Computed values

crystal & space group & theory & remark & formation energy [eV per atom] \\
\hline
BaH$_{4}$Ti & #166 & r²SCAN & - & -0.27 \\
SnBi2Se2Te2 & Imm2 & PET-MAD-S 1.6 (machine-learned potential) & - & -0.25 \\
XeC2O4F2 & C2/m & SCAN+rVV10 & - & -1.13 \\
AuCuZr$_{4}$ & #97 & HSE06 & doubtful: it includes the strain energy of another functional's geometry & -0.20 \\